Calculated properties

When a nitrogen dangling bond with two Si neighbours and one Al neighbour plus an added F atom, near the interface of Si3N4 grown on the polar faces of Al0.25Ga0.75N (1.1 Å deep in a-Si3N4 beyond interface no. 1 (metal-polar Al0.25Ga0.75N(0001))) is calculated with HSE06 (remark: one site in one model; shallow levels aren't counted; a lower structure may be missing; the passivant doesn't stay bonded at the defect; the defect moves or rebonds away from this site; a nearby site is lower; a lower state of another sort isn't counted), the equilibrium charge state with E_F = E_VBM of Al0.25Ga0.75N is 0.00 e and the stable charge q at the Al0.25Ga0.75N conduction-band edge Fermi level position is -2 e.